{"formula": "MnO", "case": "thin film exposing the (001) face, roughly 11 Å in thickness, outermost Mn sites occupied by Fe", "xc": "PBEsol", "net magnetic moment μ [μB per atom]": 2.1}
{"formula": "Ni", "experiment": "saturation moment per atom 0.606 μB (fcc, 0 K)", "xc": "r2SCAN", "net magnetic moment μ [μB per atom]": 0.7}
{"formula": "Heusler FeCo2In", "sg": "Fm-3m", "xc": "PBEsol", "net magnetic moment μ [μB per atom]": 1.3}
{"formula": "PdNi₃", "case": "thin film exposing the (110) face, ≈8-Å-thick layer, film plane {111} in the underlying cubic frame, outermost Pd exchanged for Au", "xc": "PBE", "net magnetic moment μ [μB per atom]": 0.5}